Calculations on MgCd2Sn [P4/mmm] with MS1 (remark: doubtful) yield a ⟨vF⟩ of 11.52 10⁵ m/s.

With N12-SX, we obtain for CaPdCuGa [R3m] a calculated band gap Eg of 0.0 eV.

With r²SCAN, we obtain for K2TlTaSe4 [I-42m] (-3.6% biaxial strain in the (001) plane) a lowest zone-center optical phonon frequency (negative if imaginary) of 40.23 1/cm, an ε∞ (isotropic average) of 5.290, a polarization-averaged long-wavelength refractive index of 2.300 and a ne − no of 0.350.

With HSE, we obtain for Al3B2As5 [R3m] (-2.4% biaxial strain in the (10-10) plane) a calculated band gap Eg of 1.0 eV.

Calculations on MgZnPbSnS4 [P2/m] with CHGNet 0.3.0 (machine-learned potential) yield a lowest zone-center optical phonon frequency (negative if imaginary) of 23.15 1/cm.

Calculations on Au3TaSe2Te2 [Cmm2] (on the lattice of Ag3TaSe2Te2) with r²SCAN yield a calculated band gap Eg of 0.7 eV.

Calculations on TaAu [Cmme] with HISS yield a calculated band gap Eg of 0.0 eV.

With GGA-PBEsol, we obtain for Ir5Ag [P4/mmm] an average volume per atom of 14 Å³/atom.

With GGA-PBEsol, we obtain for HfIrCoAl [F-43m] a formation enthalpy of -0.8 eV/atom.

Calculations on Ir2CuAl [Fm-3m] with r²SCAN yield a mass per unit volume of 14.98 g/cm³, a mean NN distance of 2.576 Å, a lattice constant a of 5.949 Å and an Ir-site bond length averaged over the 12 nearest neighbours of 2.709 Å.

Experimentally, ZnSiO3 (ilmenite) has a bulk modulus of 216 GPa (K' assumed 4, static compression XRD). With GGA-PBEsol, we obtain for ZnSiO3 [R-3c] a compression modulus of 126 GPa.

With GGA-PBEsol, we obtain for La4PAsSb2 [P2/m] (+0.5% uniaxial strain along [001]) a lowest zone-center optical phonon frequency (negative if imaginary) of 68.20 1/cm.

Calculations on Al6PAs4Sb [P3m1] with GFN1-xTB (tight binding) yield an average volume per atom of 22 Å³/atom.

Calculations on BeAu2I3Br [Cm] with SevenNet-l3i5 (machine-learned potential) yield a formation enthalpy of -0.4 eV/atom.

Calculations on ordered BaSb1.5As0.5Bi [P1] with r²SCAN yield a mass per unit volume of 6.487 g/cm³, a mean NN distance of 2.931 Å, a lattice constant a of 5.416 Å, a b-axis lattice constant of 7.797 Å, a c-axis length of 8.022 Å and an average distance from As to its 2 nearest neighbors of 2.697 Å.

Calculations on ordered Mg0.5Hg0.5S [R-3m] with vdW-DF-C09 yield a harmonic mean of the directional hole effective masses of 1.141 m_0, a stiffness matrix element C11 of 64.56 GPa, a stiffness matrix element C12 of 32.69 GPa, a stiffness matrix element C13 of 35.80 GPa and a stiffness matrix element C33 of 210.9 GPa.

Calculations on SrZnSb [C2/m] with HSE yield a calculated band gap Eg of 0.7 eV.

Calculations on ordered Mg0.4Zn0.6Te [I-4m2] (-0.75% uniaxial strain along [110]) with GGA-PBEsol yield a calculated lowest direct band-gap energy E_dir of 1.466 eV.

Calculations on FeCoNiPt [Pmmm] with WC yield a DOS near EF (about ±0.4 eV) of 0.865 states/eV per atom, a spin polarisation in the vicinity of the Fermi level of -31.38 % and a maximum local spin moment of 2.852 Bohr magnetons.

With GGA-PBEsol, we obtain for SrRhZn [P-6m2] a formation enthalpy of -0.3 eV/atom.

With MACE-MPA-0 (machine-learned potential), we obtain for Al3Rh3Ni2PdZn3 [Imm2] an average volume per atom of 13 Å³/atom.

With HSE, we obtain for AuAgCl6 [R-3] an average volume per atom of 25 Å³/atom.

Calculations on ordered Ga2SeTe0.5S1.5 [P1] with PET-OMat-S (machine-learned potential) yield an average volume per atom of 26 Å³/atom.

Calculations on Na3VH6 [R-3] (on the lattice of Na3CrH6) with GGA-PBEsol yield a lowest zone-center optical phonon frequency (negative if imaginary) of -93.54 1/cm.